{"formula": "amorphous InGaZnO4 quenched at 270 K/ps", "case": "O atom (bonded to 1 In, 1 Ga and 1 Zn; 3.52 Å from the defect) at an O vacancy (charge 0; the missing O was bonded to 2 In and 1 Zn; nearest metals Zn at 1.7 Å, In at 1.8 Å, In at 2.3 Å, Ga at 3.2 Å and Ga at 3.2 Å)", "xc": "LAK on r2SCAN geometries", "remark": "such values missed their lab check; a learned potential made the glass", "¹⁷O NMR quadrupolar coupling parameter C_Q [MHz]": 5.03}